DFT results

formula & space group & system & functional & remark & result \\
\hline
tetragonal CuTiSb & I4/mmm & v$_{Cu}^{0}$ center, supercell of 30 atoms & LDA & - & N(E) within ~0.4 eV of E$_F$ 0.645 states/eV per atom \\
orthorhombic CuPd$_2$Hf & Pmmn & - & r2SCAN+SOC & - & N(E) within ~0.4 eV of E$_F$ 0.391 states/eV per atom \\
orthorhombic Sn$_2$GeSi$_2$ & Imm2 & - & r2SCAN & - & N(E) within ~0.4 eV of E$_F$ 0.061 states/eV per atom \\
Y2PtSi3 & P6/mmm & Co substituting for Pt, 1 in 4 & HSE06 & - & N(E) within ~0.4 eV of E$_F$ 0.283 states/eV per atom \\
tetragonal YMg$_2$Sr & P4/mmm & v$_{Sr}^{0}$ center, supercell of 32 atoms & HSE06 & - & N(E) within ~0.4 eV of E$_F$ 0.782 states/eV per atom \\
CsCl-type InY & - & Ta$_{Y}$ center, 1-in-16 replacement & r2SCAN & - & N(E) within ~0.4 eV of E$_F$ 0.621 states/eV per atom \\
monoclinic V$_5$Ti & C2/m & Hf$_{Ti}$ center, 1-in-4 replacement & optB86b-vdW & - & N(E) within ~0.4 eV of E$_F$ 1.602 states/eV per atom \\
rhombohedral Hf$_3$WSc$_3$N$_8$ & R-3m & - & vdW-DF-C09 & - & N(E) within ~0.4 eV of E$_F$ 0.291 states/eV per atom \\
SrRu4Sb12 & Im-3 & - & BEEF-vdW & - & N(E) within ~0.4 eV of E$_F$ 0.652 states/eV per atom \\
BaAg10Zn2 & P-1 & neutral Ag vacancy (site 5 of 6), 26-atom cell & PBEsol & - & N(E) within ~0.4 eV of E$_F$ 0.331 states/eV per atom \\
orthorhombic Al$_4$Co$_2$TaTi & Pmm2 & - & HSE06 & - & N(E) within ~0.4 eV of E$_F$ 0.265 states/eV per atom \\
orthorhombic AlLa$_2$Si & Pmc2$_1$ & Ge$_{Si}$ center, 1-in-8 replacement & HSE06 & - & N(E) within ~0.4 eV of E$_F$ 0.711 states/eV per atom \\
La2Cu3ZnAl4 & P-4m2 & neutral Cu-on-Al antisite (site 1 of 3), 30-atom cell & HSE06 & - & N(E) within ~0.4 eV of E$_F$ 0.477 states/eV per atom \\
cubic Laves phase Cr$_2$Nb & - & Au$_{Nb}$ center, 1-in-8 replacement & r2SCAN+rVV10 & - & N(E) within ~0.4 eV of E$_F$ 0.896 states/eV per atom \\
SrAgGa6 & P4/mmm & - & HSE06 & - & N(E) within ~0.4 eV of E$_F$ 0.241 states/eV per atom \\
orthorhombic AlY$_4$S$_3$ & Cmmm & v$_{Y}^{0}$ center (next to 2 Al and 4 S), supercell of 32 atoms & r2SCAN & - & N(E) within ~0.4 eV of E$_F$ 0.342 states/eV per atom \\
RuNiGe4 & I4/mcm & Ga substituting for Ge, 12.5% Ga & LDA & - & N(E) within ~0.4 eV of E$_F$ 0.404 states/eV per atom \\
monoclinic NiPdNa$_2$O$_4$ & P2/m & Cu$_{Pd}$ center, 25% Cu doping & PBEsol & doubtful: two programs disagree under PBEsol & N(E) within ~0.4 eV of E$_F$ 0.310 states/eV per atom; net spin magnetization integrated over the cell 7.821 Bohr magnetons \\
orthorhombic In$_5$La$_3$ & Cmcm & Ge$_{In}$ center (site 3 of 3), 1-in-20 replacement & HSE06 & - & N(E) within ~0.4 eV of E$_F$ 0.531 states/eV per atom \\
monteponite (cadmium oxide) & - & Er$_{Cd}$ center, 1-in-16 replacement & MS0 & - & N(E) within ~0.4 eV of E$_F$ 0.136 states/eV per atom; spin polarisation near the Fermi level -73.73 %; net spin magnetization integrated over the cell 2.959 Bohr magnetons; largest local magnetic moment (spin contribution) 2.878 Bohr magnetons \\
YRhAl5 & P4/mmm & - & mBEEF & doubtful & N(E) within ~0.4 eV of E$_F$ 0.240 states/eV per atom \\
Laves phase RbBi2 & - & K substituting for Rb, 25% K & WC & doubtful: the k-mesh, or the interpolation on it, may be too coarse & N(E) within ~0.4 eV of E$_F$ 0.542 states/eV per atom \\
tetragonal NiPtRhW & I-4m2 & v$_{Ni}^{0}$ center, supercell of 32 atoms & r2SCAN & - & N(E) within ~0.4 eV of E$_F$ 0.659 states/eV per atom \\
rhombohedral Mo$_3$Ta$_4$ & R-3m & - & AM05 & - & N(E) within ~0.4 eV of E$_F$ 0.796 states/eV per atom \\